DFT results

Task: estimate the ωB97M-V//ωB97X-D3(BJ) result for gaseous Ni(Me-amd)2 (name: bis(N,N'-dimethylacetamidinato)nickel).
Answer: electronic energy of the triplet relative to the singlet 0.27 eV